RPBE on r²SCAN geometries predicts that Ir on Ni's site in amorphous Ni55W45 (mean over sites) (remark: not checked against measurements; a learned potential made the glass) has a substitution energy (against bulk Ir and bulk Ni) of -0.21 eV.
RPBE on rescaled rev-vdW-DF2 geometries gives I in place of one Pt atom in the top plane of the Pt(111) surface (I relaxes off the site) (remark: the same calculation in rev-vdW-DF2 missed its lab check on pure metals) a substitution energy (I taken from gaseous HI minus ½ H2, Pt returned to solid Pt) of -0.45 eV and a segregation energy (from the like site 4.6 Å deep, negative if this site is favored) of -3.03 eV.
rev-vdW-DF2 predicts that ferromagnetic Ni(100) with one Ni atom at a depth of 1.7 Å replaced by Al (remark: this method missed its lab check on pure metals) has a substitution energy (Al taken from solid Al, Ni returned to ferromagnetic solid Ni) of -1.57 eV and a segregation energy (from the like site 5.2 Å deep, negative if this site is favored) of 0.03 eV.
RPBE on rescaled rev-vdW-DF2 geometries predicts that W substituting for one Sc atom at a depth of 4.8 Å in Sc-terminated ScSi(010) (axes c < a < b) (remark: the same calculation in rev-vdW-DF2 missed its lab check on pure metals; run without spin, though it may be magnetic) has a substitution energy (W taken from solid W, Sc returned to solid Sc) of 1.99 eV.
r²SCAN+rVV10 on rescaled rev-vdW-DF2 geometries gives Hf substituting for one Si atom at a depth of 1.9 Å in Si-terminated NbSi₂(101̄2) (remark: the same calculation in rev-vdW-DF2 missed its lab check on pure metals) a substitution energy (Hf taken from solid Hf, Si returned to solid Si) of 1.55 eV and a segregation energy (from the like site 4.1 Å deep, negative if this site is favored) of 0.07 eV.
r²SCAN+rVV10 on rescaled rev-vdW-DF2 geometries gives W in place of one Al atom 2.4 Å below the Al(111) surface (remark: the same calculation in rev-vdW-DF2 missed its lab check on pure metals) a substitution energy (W taken from solid W, Al returned to solid Al) of -0.08 eV and a segregation energy (from the like site 4.7 Å deep, negative if this site is favored) of 0.38 eV.
r²SCAN+rVV10 on rescaled rev-vdW-DF2 geometries gives one O atom filling a single Ni vacancy 5.0 Å beneath the Ni/Si-terminated (010) facet of NiSi (axes b < a < c, O relaxes off the site) (remark: the same calculation in rev-vdW-DF2 missed its lab check on pure metals) a substitution energy (O taken from gaseous H2O minus H2, Ni returned to ferromagnetic solid Ni) of 2.35 eV.
rev-vdW-DF2 gives Sn substituting for one Mo atom in the first layer of the Mo(110) surface (remark: this method missed its lab check on pure metals) a substitution energy (Sn taken from solid α-Sn, Mo returned to solid Mo) of -1.68 eV and a segregation energy (from the like site 4.4 Å deep, negative if this site is favored) of -2.34 eV.
RPBE on rescaled rev-vdW-DF2 geometries gives Ge in place of one Si atom in the top plane of the Si-terminated hexagonal MoSi2(10-11) surface (remark: the same calculation in rev-vdW-DF2 missed its lab check on pure metals) a substitution energy (Ge taken from solid Ge, Si returned to solid Si) of -0.21 eV and a segregation energy (from the like site 4.5 Å deep, negative if this site is favored) of -0.93 eV.
BEEF-vdW on rescaled rev-vdW-DF2 geometries predicts that the C_Ta defect 4.6 Å below the Ta(110) surface (C relaxes off the site) (remark: the same calculation in rev-vdW-DF2 missed its lab check on pure metals) has a substitution energy (C taken from gaseous CH4 minus 2 H2, Ta returned to solid Ta) of 3.10 eV.
rev-vdW-DF2 gives B_Sc in Al₃Sc(111) (Al/Sc-terminated, site depth 0.2 Å) (B relaxes off the site) (remark: this method missed its lab check on pure metals; metastable, as a structure with a displaced host atom lies lower) a substitution energy (B taken from gaseous BH3 minus 3/2 H2, Sc returned to solid Sc) of 2.08 eV and a segregation energy (from the like site 4.9 Å deep, negative if this site is favored) of -0.64 eV.
RPBE on rescaled rev-vdW-DF2 geometries predicts that Zn_Ni in NiAl(110) (Al/Ni-terminated, site depth 2.1 Å) (remark: the same calculation in rev-vdW-DF2 missed its lab check on pure metals) has a substitution energy (Zn taken from solid Zn, Ni returned to ferromagnetic solid Ni) of 1.27 eV and a segregation energy (from the like site 4.2 Å deep, negative if this site is favored) of -0.22 eV.
r²SCAN+rVV10 on rescaled rev-vdW-DF2 geometries gives one silver atom incorporated on the tungsten sublattice of tetragonal WSi₂ at 3.1 Å below the silicon-terminated (112) face (remark: the same calculation in rev-vdW-DF2 missed its lab check on pure metals) a substitution energy (Ag taken from solid Ag, W returned to solid W) of 2.98 eV and a segregation energy (from the like site 5.1 Å deep, negative if this site is favored) of -0.59 eV.
r²SCAN+rVV10 on rescaled rev-vdW-DF2 geometries predicts that O in place of one Si atom 1.4 Å below the Si-terminated MnP-type RhSi(011) surface (axes b < a < c, O relaxes off the site) (remark: the same calculation in rev-vdW-DF2 missed its lab check on pure metals) has a substitution energy (O taken from gaseous H2O minus H2, Si returned to solid Si) of 2.83 eV and a segregation energy (from the like site 4.2 Å deep, negative if this site is favored) of -1.11 eV.
r²SCAN+rVV10 on rescaled rev-vdW-DF2 geometries gives the O_Ru defect 4.2 Å below the Ru(0001) surface (O relaxes off the site) (remark: the same calculation in rev-vdW-DF2 missed its lab check on pure metals) a substitution energy (O taken from gaseous H2O minus H2, Ru returned to solid Ru) of 3.85 eV.
PBEsol on r²SCAN geometries gives Mg on W's site in amorphous W2C (mean over sites) (remark: not checked against measurements; a learned potential made the glass) a substitution energy (against bulk Mg and bulk W) of 0.40 eV.